First-principles data

Formula; Case; Theory; Remark; O 1s binding energy shift in the initial-state approximation, relative to the O mean in the pristine film [eV]; Initial-state oxygen 1s core-electron binding energy minus that of the same atom without the defect [eV]
low-density amorphous InGaZnO4 (5.24 g/cm³); "O atom (bonded to 2 In and 1 Ga; 2.95 Å from the defect) at interstitial H (charge -1; as a hydroxyl; nearest metals In at 2.6 Å, In at 2.6 Å, Ga at 2.7 Å, Ga at 2.8 Å and In at 2.8 Å)"; r2SCAN meta-GGA; "not checked against measurements; a learned potential made the glass; metals trap two of the electrons, and in HSE06 such forms are almost never as stable as charge +1; without the cell's charged background, about 0.2 eV higher per unit of positive charge; with the core hole its sign may differ"; -0.23; -0.30